{"formula": "gaseous (CH2SiH3)2⁺", "case": "doublet, cation of: 1,4-disilabutane", "xc": "ωB97X-D3(BJ)", "Si-H bond length [Å]": 1.474, "C-Si bond length [Å]": 2.029, "C-H bond length [Å]": 1.101, "C-C distance [Å]": 1.454}
{"formula": "gaseous Si2H4⁺", "case": "doublet, cation of: disilene", "xc": "ωB97X-D3(BJ)", "Si-H bond length [Å]": 1.469, "Si-Si distance [Å]": 2.217}
{"formula": "an O vacancy with added 2 H near the interface of amorphous Al2O3 on amorphous SiO2", "case": "0.6 Å into the amorphous Al2O3 from interface 1", "xc": "r2SCAN meta-GGA", "remark": "one site in one model; this method missed its lab check", "Si-H bond length (charge state +2) [Å]": 1.464, "harmonic Si-H stretch wavenumber (charge state +2) [cm-1]": 2350, "anharmonic Si-H stretch wavenumber (charge state +2) [cm-1]": 2299, "harmonic Si-D stretch wavenumber (charge state +2) [cm-1]": 1691, "anharmonic Si-D stretch wavenumber (charge state +2) [cm-1]": 1664}
{"formula": "gaseous SiH3OO", "case": "name: silylperoxyl radical", "xc": "ωB97X-D3(BJ)", "Si-H bond length [Å]": 1.475, "Si-O bond length [Å]": 1.721, "O-O distance [Å]": 1.329}
{"formula": "Si dangling bond (backed by two N and one O) with added H near the interface of Si2N2O on Si(001)", "case": "in the amorphous Si2N2O, 3.5 Å away from interface 1", "xc": "r2SCAN meta-GGA", "remark": "one site in one model; this method missed its lab check", "Si-H bond length (charge state 0) [Å]": 1.456, "harmonic Si-H stretch wavenumber (charge state 0) [cm-1]": 2388, "anharmonic Si-H stretch wavenumber (charge state 0) [cm-1]": 2331, "harmonic Si-D stretch wavenumber (charge state 0) [cm-1]": 1718, "anharmonic Si-D stretch wavenumber (charge state 0) [cm-1]": 1688}
{"formula": "Si dangling bond (backed by two Si and one O) with added H near the interface of HfO2/nitrided SiO2 on Si(001)", "case": "0.4 Å deep in Si, interface 4, bottom Si(001)/SiO2 interface", "xc": "r2SCAN meta-GGA", "remark": "one site in one model; this method missed its lab check", "Si-H bond length (charge state 0) [Å]": 1.486, "harmonic Si-H stretch wavenumber (charge state 0) [cm-1]": 2189, "anharmonic Si-H stretch wavenumber (charge state 0) [cm-1]": 2120, "harmonic Si-D stretch wavenumber (charge state 0) [cm-1]": 1575, "anharmonic Si-D stretch wavenumber (charge state 0) [cm-1]": 1539}
{"formula": "O vacancy with added 2 H near the interface of SiO2 on the polar faces of 4H-SiC", "case": "0.9 Å inside the amorphous SiO2 layer from interface 1, which it forms with the Si face ((0001)) of 4H-SiC", "xc": "r2SCAN meta-GGA", "remark": "one site in one model; this method missed its lab check", "Si-H bond length (charge state 0) [Å]": 1.455, "harmonic Si-H stretch wavenumber (charge state 0) [cm-1]": 2376, "anharmonic Si-H stretch wavenumber (charge state 0) [cm-1]": 2316, "harmonic Si-D stretch wavenumber (charge state 0) [cm-1]": 1710, "anharmonic Si-D stretch wavenumber (charge state 0) [cm-1]": 1678}
{"formula": "SiO2/Si0.75Ge0.25(110) strained to Si", "case": "Si dangling bond (backed by three Si, a centre of the Pb family) with added H near the interface, 0.8 Å deep in Si0.75Ge0.25, measured from interface 2", "xc": "r2SCAN meta-GGA", "remark": "one site in one model; this method missed its lab check", "Si-H bond length (charge state 0) [Å]": 1.480, "harmonic Si-H stretch wavenumber (charge state 0) [cm-1]": 2244, "anharmonic Si-H stretch wavenumber (charge state 0) [cm-1]": 2180, "harmonic Si-D stretch wavenumber (charge state 0) [cm-1]": 1615, "anharmonic Si-D stretch wavenumber (charge state 0) [cm-1]": 1581}